Computed values

We ran PBEsol on La2NS(10-17) surface (R-3m) and found that its surface energy γ is 0.96 J/m2.